First-principles data

## BaGa2S2Te2 [Cccm, #66]
r2SCAN meta-GGA results
static ε_r: 10.9

## Al2CO [I-42d, #122]
GGA-PBEsol results
static ε_r: 11.6

## hexagonal delafossite YCuO2, ε_biax = +1% in the (0001) plane, all other strains zero
GGA-PBEsol results
static ε_r: 11.5

## CdBe4S2Se3 [R3m]
r2SCAN meta-GGA results
static ε_r: 8.1

## CsAuF6 [R-3m, #166]
GGA-PBEsol results
static ε_r: 5.2

## BaZrN2 [P4/nmm, #129], at p = 4 GPa
GGA-PBEsol results
remark: doubtful
static ε_r: 31.7

## MgCu2SiS2Se2 [Fmm2, #42]
GGA-PBEsol results
remark: doubtful
static ε_r: 10.0

## MgHgO2 [R-3m]
GGA-PBEsol results
static ε_r: 8.8

## ZnSiGeO5 [C2/c, #15]
GGA-PBEsol results
static ε_r: 10.3

## CsRbLi2Hg2S4 [Cmm2, #35]
GGA-PBEsol results
static ε_r: 10.8

## Ag3NbSeTe3 [R3m, #160]
GGA-PBEsol results
static ε_r: 8.1

## BeMg2Zn2Te5 [R3m, #160], +2.4% [1-100] uniaxial strain, lateral dimensions fixed
GGA-PBEsol results
static ε_r: 10.0

## AgBC4N4 [P-43m]
r2SCAN+D3(BJ)-ATM results
static ε_r: 3.2

## zircon-type LuVO4, -1.2% strain applied along the [001] axis
GGA-PBEsol results
static ε_r: 11.5

## ilmenite CdSnO3, (10-10) in-plane biaxial strain of +2.4%
r2SCAN meta-GGA results
static ε_r: 12.6

## chalcopyrite CuBSe2, -1.5% strain applied along the [110] axis
r2SCAN meta-GGA results
static ε_r: 9.9

## ZnSc2HfO6 [R-3]
GGA-PBEsol results
static ε_r: 18.8

## ScGaAl2N4 [Pmm2], +2% biaxial strain in the (001) plane, other dimensions held
GGA-PBEsol results
static ε_r: 10.9

## La3YS6 [P3m1, #156], ε_biax = -1.5% in the (11-20) plane, all other strains zero
r2SCAN meta-GGA results
static ε_r: 17.6

## GaAl2BN4 [I-42m, #121], (001) in-plane biaxial strain of -2%
GGA-PBEsol results
static ε_r: 9.3

## AgAlO2 [P63/mmc, #194]
GGA-PBEsol results
static ε_r: 10.6

## ZrGe2C3 [Imm2, #44]
GGA-PBEsol results
remark: doubtful
static ε_r: 17.4

## InGaZnO4 [R3m]
r2SCAN meta-GGA results
static ε_r: 10.6

## BaIn2O4 [I41/amd, #141]
GGA-PBEsol results
static ε_r: 11.2